Simulation summary

Crystal & System & Functional & Remark & Infrared intensity (per cell, field normal to the surface) [km/mol] \\
\hline
α-cristobalite SiO2(101) with 4.9 single silanols per nm² & band of the O-H stretch of weakly hydrogen-bonded OH bonded to Si (the lower in wavenumber of 2 such; 3 modes per cell) at the reacting site before the step O-SiMe3* + Al2Me6 → O-Al2Me5* + SiMe4 (earlier: SiMe3(NMe2) binds at O-H and loses NMe2 as HNMe2), 1.6 nm² cell & r²SCAN+rVV10 & not checked against measurements & 48 \\
Ru(0001), with a quarter layer of O in hcp hollows (2×2) & band of the antisymmetric C-H stretch of CH3 bonded to In (4 modes per cell) at the reacting site after the step InMe3 → InMe2* + Me*, 1.0 nm² cell & rev-vdW-DF2 & not checked against measurements; the product may have lower forms & 4.6 \\
(0001)-oriented β-Si3N4 with 6.0 NH2 and 6.0 NH surface species per nm² & band of the scissor of NH2 bonded to Si (4 modes per cell) at the reacting site after the step Ru(dmbd)(CO)3 → Ru(dmbd)(CO)2* + CO (dmbd = 2,3-dimethylbutadiene), lateral cell size 1.5 nm² & r²SCAN+rVV10 & not checked against measurements; the product may have lower forms & 89 \\
Si(110) slab with H atoms on the remaining surface sites & band of the bend of SiH bonded to Ge and two Si (2 modes per cell) at the reacting site after the step AsH3(g) → AsH2* + H* (at two bonded surface atoms (bare Ge and bare Ge)), lateral cell size 1.3 nm² & rev-vdW-DF2 & not checked against measurements; the product may have lower forms & 1.5 \\
adsorbate-free monoclinic HfO2(-111) & band of the torsion of CH3 bonded to N (the 3rd highest in wavenumber of 3 such; one mode per cell) at the reacting site after the step SiMe2(NMe2)2 → SiMe2(NMe2)* + NMe2*, lateral cell size 1.3 nm² & DFT (PBEsol) & not checked against measurements; the product may have lower forms; less sure, as it couples to atoms that were held & 0.3 \\
hydroxylated α-Al2O3(0001) surface with 15.3 bridging OH groups per nm² & band of the Al-O stretch of OH bonded to two Al and Mo (mixed with the bend of OH bonded to two Al and Mo; antisymmetric Mo-O stretch of O bonded to two Al and Mo; one mode per cell) at the reacting site before the step O-H* + (O)2MoF4* → (O)3MoF3* + HF (earlier: MoF6 binds at O-H and loses F as HF, then the grafted group loses F as HF to another O-H), lateral cell size 1.4 nm² & r²SCAN+rVV10 & not checked against measurements; less sure, as it couples to atoms that were held & 10 \\
amorphous InGaZnO4 with 6.9 OH per nm² & band of the bend of OH bonded to Ga and In (the 3rd highest in wavenumber of 3 such; 2 modes per cell) at the reacting site before the step O-H* + AlMe3 → O-AlMe2* + CH4, 1.2 nm² cell & DFT (PBEsol) & not checked against measurements; one small patch, and a learned potential made the glass & 9.6 \\